First-principles data

magnesium zinc selenide (MgZn7Se8) (F-43m), point defect Sb_Se, ordered alloy, 16e, Zn×4 at 2.47 Å on average by HSE06 hybrid DFT → closest antimony–zinc distance, charge state +2 2.62 Å, Sb displacement from the ideal lattice site, charge state +2 0.75 Å, closest antimony–zinc distance, charge state +1 2.58 Å, Sb displacement from the ideal lattice site, charge state +1 0.07 Å, closest antimony–zinc distance, charge state 0 2.56 Å, Sb displacement from the ideal lattice site, charge state 0 0.07 Å